| Formula | Space group | Case | Functional | Remark | Relative volume change [%] |
|---|---|---|---|---|---|
| RuNbN2 | P4/mmm | at 6 GPa | PBE | - | -1.865 |
| InAgSi₂O₆ | I4̄2m | at 12 GPa | PBE | - | -4.811 |
| Ag₃Au₃Sb₂ | R3m | at 16 GPa | PBEsol | - | -10.16 |
| Ga₃B₂P₃Sb₂ | R3m | at 2 GPa | PBE | - | -2.599 |
| BaAl₂PbO₆ | R32 | at 6 GPa | PBE | - | -3.782 |
| LiLaTi₂O₆ | I4̄2m | at 9 GPa | r2SCAN | - | -4.698 |
| ScYO₃ | R3̄c | at 10 GPa | PBE | - | -7.479 |
| Rh2NiAgAl12 | I4/mmm | at 8 GPa | PBEsol | - | -5.970 |
| ordered Ge₀.₅Si₂.₅N₄ | R3̄m | at 6 GPa | PBE | - | -2.033 |
| SrNi₂Ge₂ | I4/mmm | at 3 GPa | PBE | - | -3.678 |
| SnSb₂O₄ | R3̄m | at 2 GPa | PBE+D3(BJ) | - | -3.502 |
| NbMoS3Se | P3m1 | at 0.5 GPa | r2SCAN+D3(BJ) | - | -1.102 |
| CeRuPO | P4/nmm | at 20 GPa | PBEsol | - | -11.13 |
| KTi2TaO6 | P4mm | at 5 GPa | PBE | not the ground state | -13.81 |
| KBiNb₂O₆ | P4/mmm | at 2.5 GPa | PBE | - | -1.359 |
| TiVMnFe | P4mm | at 5 GPa | PBEsol | - | -2.035 |